{"compound": "Sn2GeSe4", "space_group": "C2/m", "method": "PBEsol", "near-Fermi-level density of states (DOS, window half-width ≈ 0.4 eV) [states/eV per atom]": 0.348, "arithmetic mean of the Voigt and Reuss shear moduli [GPa]": 16.19, "E_VRH [GPa]": 43.56, "highest phonon frequency at q = 0 for the cell used in the calculation [cm-1]": 201.2, "isotropic Poisson ratio (VRH)": 0.346, "longitudinal wave velocity of the polycrystalline aggregate [km/s]": 3.422}
{"compound": "Sc6GeS5", "space_group": "C2/m, #12", "method": "PET-OMat-S (machine-learned potential)", "incompressibility [GPa]": 94}